Simulation summary

| Crystal | Space group | System | Method | Remark | Result |
|---|---|---|---|---|---|
| a shorted capacitor of polar (Pca21) HfO2 (111) between Ru(0001) electrodes | - | 6 cation planes thick, hcp Ru strained to fit the film, abrupt single-domain model, polarization counted from cubic fluorite, with 1 O removed for each outermost cation at its top interface, polarized away from the top interface, planes counted from the interface that the polarization points away from | r2SCAN+rVV10 | not checked against measurements | mean cation Bader charge in cation plane 1 2.12 e; mean cation Bader charge in cation plane 2 2.65 e; mean cation Bader charge in cation plane 3 2.66 e; mean cation Bader charge in cation plane 4 2.66 e; mean cation Bader charge in cation plane 5 2.66 e; mean cation Bader charge in cation plane 6 2.51 e |
| beta-Ga$_{2}$O$_{3}$ | - | Ca-Fe pair ($\mathrm{Ca_{Ga}}$–$\mathrm{Fe_{Ga}}$), in its lowest form at each charge | HSE06 | the supercell may bias an open shell's anisotropy; not checked against measurements | change in formation energy at a hydrostatic volume change of -1.5% (charge +1, Fermi level at the valence band top) 140 meV; change in formation energy at a hydrostatic volume change of +1.5% (charge +1, Fermi level at the valence band top) -144 meV; change in formation energy at -2% biaxial strain in the (001) plane (charge +1, Fermi level at the valence band top) 311 meV; change in formation energy at +2% biaxial strain in the (001) plane (charge +1, Fermi level at the valence band top) -264 meV; change in formation energy at -1% strain under uniaxial stress along [100] (charge +1, Fermi level at the valence band top) 24 meV; change in formation energy at +1% strain under uniaxial stress along [100] (charge +1, Fermi level at the valence band top) -24 meV |
| Q³ α-cristobalite SiO$_{2}$(101) surface (4.9 SiOH nm⁻²) | - | gain peak (mostly the O-H stretch of weakly hydrogen-bonded OH bonded to Hf and Si) in the infrared difference spectrum (after less before, reacting groups only, field normal to the surface, 20 cm-1 line width) of the step O-HfI3* + NH3 → O-HfI2(NH2)* + HI (earlier: HfI4 binds at O-H and loses I as HI), 1.6 nm² cell | r2SCAN+rVV10 | such values missed their lab check in r2SCAN+rVV10; the product may have lower forms | harmonic wavenumber 3649 cm-1 |
| saddle point for O migration into the Ir(100) surface | - | 1.7 O atoms/nm², between its most stable site up to 2.15 Å deep and that 2.15 to 4.3 Å deep | rev-vdW-DF2 | the real surface reconstructs, unlike this one; the saddle leads to a state with a displaced host atom | largest displacement of a host atom 2.12 Å; strain energy of the host lattice 3.68 eV |
| one additional N atom incorporated in an amorphous Ru$_{70}$Ta$_{30}$ matrix | - | mean over cells, most stable site half filled in equilibrium with ideal N2 gas | r2SCAN | not checked against measurements; the glass itself settled at a site, which makes this unsure; a most stable site has a host atom moved to another place, and a lower one may have been missed; a learned potential made the glass | log10 of the gas pressure in bar (25 °C) -29.8; log10 of the gas pressure in bar (100 °C) -22.0; log10 of the gas pressure in bar (400 °C) -8.3 |
| the gas-phase protolysis W(NH2)3Cl3 + NH3 → W(NH2)4Cl2 + HCl | - | - | PBE0-D3(BJ)//ωB97X-D3(BJ) (ωB97X-V for some structures) | the same calculation in ωB97M-V missed its lab check on activation energies | transition-state enthalpy at 298 K (relative to the separated reactants, singlet path, step 1 of 2) 13.4 kJ/mol |
| monoclinic HfO2 | P21/c | C on O's site next to Lu on Hf's site, in its lowest form at each charge | DD-r2SCAN | not checked against measurements | relaxation volume (charge +2, Fermi level at the valence band top) 1.1 Å³; relaxation volume (charge +2, Fermi level at the conduction band bottom) 3.6 Å³ |
| amorphous oxide of In and Ga in the atomic ratio 1:2 | - | O atom (neighbours Ga at 1.85 Å (which has 4 O), Ga at 1.98 Å (4 O), In at 2.13 Å (6 O); 3.9 Å from the defect) at an O vacancy holding one H (charge 0; as H on metal; the missing O was bonded to 4 Ga; nearest metals Ga at 1.7 Å, Ga at 2.0 Å, Ga at 2.1 Å, Ga at 2.1 Å and Ga at 3.3 Å) | r2SCAN | a learned potential made the glass; this form is never the stable one in HSE06 | net s spin on the atom (in its PAW sphere) 0.008 electrons; net p spin on the atom (in its PAW sphere) 0.059 electrons |
| monoclinic ZrO2 | P21/c | Al on Zr's site next to La on Zr's site, charge -1, spin 1/2, about C1 symmetry, nucleus: Zr with 7 O at 2.08 to 2.22 Å, 3.1 Å from the atom with the most spin | HSE06 | this charge is never the stable one; the isotropic part lacks core polarization | axial ⁹¹Zr hyperfine coupling b (A∥ = a + 2b) 0.27 MHz |
| a P vacancy near the interface of pseudomorphic In0.5Ga0.5P on GaAs(001) | - | 6.3 Å into the In0.5Ga0.5P from interface 1, at a site bonded to 2 Ga + 2 In | TASK | one site in one model; includes a wider rearrangement of the stack; the same calculation in HSE06 missed its lab check | transition level above valence band of GaAs (-1/-3) 1.33 eV |
| diamond cubic Si | Fd-3m | Cd on Si's site, net spin 2 μB at charge 0 and 1 μB at charge -1 | HISS | the spin is unsure | mass-weighted displacement ΔQ between the charge states (0/-1) 1.70 amu^½ Å; largest displacement of an atom between the charge states (0/-1) 0.10 Å |
| pristine tungsten (110) substrate | - | surface W atom (bonded to 10 W, and to S of the adsorbate; level with the adsorbate-free surface's top heavy atom; one of 3 alike) beside reacted SOCl2 (split into S (on W), O (on W) and 2 × Cl (on W)), coverage 0.88 per nm² | r2SCAN on r2SCAN+rVV10 geometries | other products may be lower | Bader charge of W (ground state) 0.14 e; Bader charge of W (with the core hole, counting its charge) -0.44 e; range of the initial-state W 4f7/2 shifts over the like atoms (highest less lowest) 0.16 eV |
| pristine Rh(111) slab | - | band of the antisymmetric C-H stretch of CH3 bonded to three Rh (2 modes per cell) at the reacting site after the step InMe3 → InMe2* + Me*, 1.0 nm² cell | r2SCAN+rVV10 | such values missed their lab check in r2SCAN+rVV10; the product may have lower forms | harmonic wavenumber (intensity-weighted mean) 2827 cm-1; anharmonic wavenumber (Morse estimate) 2679 cm-1; harmonic wavenumber with D in place of H 2087 cm-1 |
| anatase TiO$_{2}$ | - | interstitial Ni atom, in the lowest form on its migration path | PBEsol | a rival form or path lies close; not checked against measurements | relaxation volume (charge +2, Fermi level at the valence band top) 6.7 Å³; relaxation volume (charge +2, Fermi level at the conduction band bottom) 4.3 Å³ |
| GaP | - | Rh incorporated on the Ga sublattice, net spin 3 μB at charge -1 and 2 μB at charge -2 | HSE06 + one-dimensional multiphonon theory | from an extrapolated curve; such values missed their lab check badly, and real capture can be far faster | direct multiphonon capture cross-section at 300 K (electron capture at charge -1) 1e-17 cm²; direct multiphonon capture cross-section at 150 K (electron capture at charge -1) 7.2e-19 cm²; direct multiphonon capture cross-section at 450 K (electron capture at charge -1) 3.7e-17 cm²; direct multiphonon capture coefficient at 300 K (electron capture at charge -1) 1.9e-10 cm³/s; activation energy of the capture cross-section near 300 K (electron capture at charge -1) 0.09 eV |
| bare (1-102) surface of α-Al$_{2}$O$_{3}$ | - | etch step *AlF2 + HF(g) → *AlF2-F + H (on 1 O), where F is shared with Al (HF splitting its H-F bond; once the site has reacted with 2 HF), 1.22 nm² cell | RPBE//r2SCAN+rVV10 | not checked against measurements; a barrierless path may exist; a higher saddle may lie on the way; the saddle covers only a later part of the step; the saddle covers only part of the step | reverse barrier -0.06 eV |